Computed values

Task: estimate the PBEsol result for the neutral Si vacancy (site 2 of 3) in TaSiC$_{2}$ (P3m1) (36-atom simulation cell).
Answer: mean radial displacement of the defect's first coordination shell (positive outward) 0.257 angstrom and maximum atomic displacement in the host lattice 0.320 angstrom

Q: What does PBEsol give for the neutral Al vacancy (site 2 of 4) in WPt$_{6}$Al$_{6}$ (Cm) (26-atom simulation cell)?
A: The mean radial displacement of the defect's first coordination shell (positive outward) is -0.043 angstrom and the maximum atomic displacement in the host lattice is 0.167 angstrom.

Q: What does r2SCAN give for the neutral Al vacancy (site 4 of 4) in Al$_{4}$BAs$_{5}$ (Cm) (30-atom simulation cell)?
A: The mean radial displacement of the defect's first coordination shell (positive outward) is -0.212 angstrom and the maximum atomic displacement in the host lattice is 0.246 angstrom.

Q: What does PBE+D3(BJ) give for a neutral S vacancy (site 3 of 4) in WMo3S8 (Pmm2) (24-atom cell)?
A: The mean radial displacement of the defect's first coordination shell (positive outward) is -0.031 angstrom and the maximum atomic displacement in the host lattice is 0.041 angstrom.

Task: estimate the PBEsol result for the neutral O vacancy (site 1 of 4) in LaYTa$_{2}$O$_{8}$ (C2) (24-atom simulation cell).
Answer: mean radial displacement of the defect's first coordination shell (positive outward) 0.028 angstrom and maximum atomic displacement in the host lattice 0.168 angstrom

Task: estimate the PBE result for a neutral Sb-on-In antisite (site 5 of 5) in ordered InP$_{0.8}$Sb$_{0.2}$ (Cm) (30-atom simulation cell).
Answer: mean radial displacement of the defect's first coordination shell (positive outward) 0.126 angstrom and maximum atomic displacement in the host lattice 0.168 angstrom

Q: What does r2SCAN give for the neutral Hf vacancy (next to 6 N) in Hf$_{4}$CN$_{3}$ (Pm$\bar{3}$m) (32-atom simulation cell)?
A: The mean radial displacement of the defect's first coordination shell (positive outward) is 0.092 angstrom and the maximum atomic displacement in the host lattice is 0.092 angstrom.

Task: estimate the PBE result for the neutral Cu vacancy in Ti$_{2}$CuAl (Pmmm) (32-atom simulation cell).
Answer: mean radial displacement of the defect's first coordination shell (positive outward) 0.025 angstrom and maximum atomic displacement in the host lattice 0.118 angstrom